With hybrid DFT (HSE06), we obtain for Ta4Pt2CoNiCu4Al4 (space group I-42m) a density of states within about 0.4 eV of the Fermi energy of 0.277 states/eV per atom and a mixing enthalpy with respect to P-4m2 Ta2PtNiCu2Al2 and P-4m2 Ta2PtCoCu2Al2 of -0.472 meV/atom.
Calculations on Cu3InO2 (space group #72) with DFT (LDA) yield a density of states within about 0.4 eV of the Fermi energy of 0.136 states/eV per atom.
Calculations on La4Y2SbP3 (space group Amm2) with PET-OMAD-S (machine-learned potential) yield a ΔH_f of -1.18 eV/atom.
With DFT-PBEsol, we obtain for Hf substituting for Ca (site 1 of 3) in Ca5Y3S8 (space group R-3m) (1 in 10) (remark: doubtful) a substitution energy of 2.22 eV.
Calculations on a rhodium-on-beryllium substitution (Rh_Be) in BeTe (space group #216) (1/27 substitution) with DFT (r2SCAN) yield a total spin moment m_s of the cell of 3 μB and a maximum atom-resolved spin moment of 1.482 μB.
Calculations on the (110) surface of Ti2MoFe (space group P4/mmm) (6.4 Å film) with DFT (r2SCAN) (remark: doubtful) yield a surface energy γ of 2.28 J/m^2.
With DFT (r2SCAN), we obtain for a potassium-on-barium substitution (K_Ba) (site 2 of 2) in 6H-FeBaO3 (1/6 substitution) a density of states within about 0.4 eV of the Fermi energy of 0.172 states/eV per atom, a degree of spin polarisation around E_F of -89.86 %, a total spin moment m_s of the cell of 21 μB and a maximum atom-resolved spin moment of 3.787 μB.
Calculations on a (100)-oriented slab of Zn2Mg2Ca3 (~11 Å thick, indexed on the ordered crystal's axes, outermost Mg replaced by Cd) with HISS yield a calculated energy gap of 0.00 eV.
Calculations on a neutral germanium antisite on the silicon site (Ge_Si) (site 3 of 6) in Si8CGe7 (space group #8) (32-site supercell, all Δμ = 0 relative to the elemental phases) with PET-OMat-S (machine-learned potential) yield an E_f of 0.12 eV.
In the lab, undoped MoNa2O4 (Fd-3m) shows an optical gap of 4.57 eV (absorption edge from [F(R)hv]^2 plot, UV-Vis diffuse reflectance). Calculations on a chromium-on-molybdenum substitution (Cr_Mo) in MoNa2O4 (space group #70) (1/4 substitution) with r2SCAN+rVV10 yield a calculated max. energy gap near E_F of 3.362 eV and a calculated E_gap (HOMO-LUMO) of 3.362 eV.
With DFT (r2SCAN), we obtain for Sn2PbS3 (space group #2) a calculated max. energy gap near E_F of 1.210 eV and a calculated E_gap (HOMO-LUMO) of 1.210 eV.
Calculations on a neutral Sn vacancy (6-fold site) in a sheet of Sn2S3 (30-atom cell, S-rich) with DFT-PBEsol yield an E_f of 1.53 eV.
With AM05, we obtain for an aluminum-on-magnesium substitution (Al_Mg) in cubic MgO2 (1/16 substitution) (remark: doubtful: it includes the strain energy of another functional's geometry) a substitution energy of 1.15 eV.
Calculations on Au4Pd3Y (space group #139) with HSE12 yield a density of states within about 0.2 eV of the Fermi energy of 0.346 states/eV per atom.
With HSEsol, we obtain for a neutral germanium antisite on the rhodium site (Ge_Rh) in RhPdSrGe2 (space group #129) (30-site supercell) a density of states within about 0.4 eV of the Fermi energy of 0.354 states/eV per atom.
With DFT-PBEsol, we obtain for SnGeTa2O6 (space group #5) a calculated energy gap of 0.00 eV.